Relaxed structures from a DFT study of Ba on Hf's site next to Sn on Hf's site in HfO2 (P21/c)

They can include metastable forms, forms that only their symmetry keeps from distorting, and reference structures, such as a clean host or a free molecule. Many lattices were held, and may come from another functional. Learned potentials proposed many of the starting structures, and made any amorphous part.

A supercell with the defect (1 Ba, 46 Hf, 96 O and 1 Sn atoms, charge -1, net moment 1 μB), relaxed in HSE06:
144
Lattice="-4.2489 10.3633 -5.2169 4.2489 10.3633 5.2169 11.0918 -5.1816 -5.2374" pbc="T T T"
Hf 7.82 5.367 -8.915
O 6.665 3.766 -7.722
O 6.397 6.291 -7.709
O 6.722 9.11 -7.585
O 8.479 0.873 -7.055
O 3.456 6.103 -7.082
O 8.652 6.122 -7.049
O 8.506 11.264 -7.041
Hf 5.064 10.202 -6.755
Hf 5.173 4.948 -6.699
Hf 7.33 2.357 -6.321
Hf 2.199 7.559 -6.311
Hf 7.335 7.559 -6.302
O 3.924 8.624 -6.073
O 3.887 3.467 -6.038
O 9.037 3.469 -6.046
O -1.187 8.627 -6.031
O 9.046 8.664 -6.035
O 5.712 1.31 -5.364
O 10.89 6.431 -5.365
O 10.799 1.265 -5.342
O 0.626 6.433 -5.342
O 5.72 6.455 -5.28
O 0.614 11.607 -5.331
O 10.857 11.6 -5.35
O 5.736 11.67 -5.337
O 6.217 3.953 -5.107
O 1.12 9.097 -5.123
O 6.189 9.122 -5.066
O 7.985 1.83 -4.401
O 2.926 6.9 -4.441
O 8.055 6.902 -4.433
O -2.149 12.092 -4.402
O 2.891 12.119 -4.381
O 8.025 12.118 -4.41
Hf 4.643 2.816 -4.152
Hf 9.765 2.802 -4.157
Hf 9.759 8.013 -4.195
Hf -0.436 7.968 -4.141
Hf 4.652 7.991 -4.141
Hf 4.605 13.149 -4.148
Hf 9.795 13.142 -4.147
Hf -0.459 13.173 -4.132
Ba 9.448 -2.649 -4.027
Hf 11.925 0.145 -3.717
Hf 6.849 0.277 -3.693
Hf 1.752 5.384 -3.698
Hf 6.852 5.422 -3.69
Hf 12.008 5.385 -3.729
Hf 1.755 10.566 -3.696
Hf 6.85 10.585 -3.7
Hf 12.009 10.582 -3.733
Sn 6.848 15.532 -3.511
O 8.589 -0.521 -3.398
O 3.481 4.324 -3.428
O 8.582 4.33 -3.437
O -1.583 9.473 -3.413
O 3.482 9.505 -3.435
O 8.549 9.491 -3.43
O 3.486 14.688 -3.414
O 8.69 14.738 -3.441
O 10.44 6.513 -2.83
O 10.411 11.667 -2.753
O 5.262 1.363 -2.724
O 10.435 1.375 -2.719
O 0.199 6.505 -2.724
O 5.292 6.533 -2.709
O 0.23 11.699 -2.734
O 5.275 11.686 -2.725
O 5.293 16.804 -2.733
O 10.834 9.055 -2.6
O 5.792 -1.357 -2.523
O 0.679 3.823 -2.545
O 5.781 3.863 -2.508
O 10.893 3.855 -2.503
O 0.707 9.006 -2.506
O 5.772 9.031 -2.481
O 5.774 14.145 -2.475
O 0.677 14.209 -2.509
O 2.51 0.857 -1.815
O 2.495 6.035 -1.817
O 12.727 6.025 -1.812
O 7.594 6.06 -1.82
O 2.488 11.193 -1.786
O 7.598 11.243 -1.82
O 2.479 16.385 -1.782
O 7.528 0.888 -1.718
Hf 9.292 4.93 -1.58
Hf 4.212 -0.216 -1.54
Hf -0.892 4.92 -1.531
Hf 4.212 4.968 -1.53
Hf -0.85 10.143 -1.519
Hf 4.205 10.13 -1.523
Hf 9.315 10.175 -1.548
Hf -0.888 15.339 -1.55
Hf 4.179 15.328 -1.51
Hf 11.494 7.587 -1.304
Hf 1.317 2.378 -1.065
Hf 6.389 2.391 -1.08
Hf 11.584 2.37 -1.11
Hf 1.312 7.521 -1.073
Hf 6.436 7.577 -1.066
O 13.163 8.641 -1.114
Hf 1.329 12.733 -1.096
Hf 6.434 12.702 -1.055
Hf 1.328 17.928 -1.073
O 3.084 3.433 -0.823
O 8.146 3.448 -0.817
O 13.286 3.455 -0.813
O 3.041 8.605 -0.818
O 8.109 8.706 -0.791
O 3.07 13.768 -0.842
O 9.702 6.624 -0.391
O -0.056 1.07 -0.173
O 4.874 6.432 -0.11
O 4.876 11.597 -0.111
O 0.325 3.978 0.001
O 5.359 3.942 0.114
O 10.408 4.026 0.13
O 0.255 9.095 0.121
O 5.33 9.096 0.123
O 10.454 9.183 0.051
O 0.268 14.287 0.088
O 5.353 14.288 0.095
O 0.27 19.381 0.141
O 11.475 6.782 0.612
O 2.049 6.867 0.796
O 7.18 6.925 0.82
O 2.067 12.098 0.82
O 7.179 12.08 0.806
O 2.077 17.28 0.801
Hf 3.762 7.956 1.069
Hf 8.941 8.003 1.063
Hf 3.794 13.164 1.079
Hf 6.016 5.407 1.52
Hf 6.006 10.566 1.537
O 2.664 14.737 1.705
O 2.611 4.314 1.8
O 2.622 9.478 1.786
O 7.737 9.491 1.797
O 4.449 6.517 2.492
O 4.441 11.69 2.476
O 4.929 9.019 2.724
Hf 3.377 10.119 3.682
